At the r2SCAN+SOC level, La2Ir2RhHg [C2/m] (remark: doubtful: it includes the strain energy of another functional's geometry) shows a formation energy referenced to the R-3m phases of La2Rh3Hg and La2Ir3Hg of -1.674 meV/atom.